DFT results

A tin-for-silicon substitution in α-quartz silicon(IV) oxide (q = -1, S = 1/2, approximately C1 symmetry) was studied in PBEsol on HSE06 geometries (remark: a lower, rearranged state exists), where its total oxygen spin population equals 0.57 electrons, its total silicon spin population equals 0.03 electrons and its total tin spin population equals 0.40 electrons.
Within HSE06, a platinum-for-zinc substitution in B4 zinc monoxide (q = +1, S = 1/2, approximate Cs symmetry) is found to have a total oxygen spin population of 0.36 electrons, a total platinum spin population of 0.60 electrons and a total zinc spin population of 0.03 electrons.
Interstitial O next to interstitial O in monoclinic ZrO2 [P21/c] (charge +1, spin 1/2, about C1 symmetry) was studied in PBEsol on HSE06 geometries, where its total oxygen spin population equals 1.01 electrons and its total zirconium spin population equals -0.01 electrons.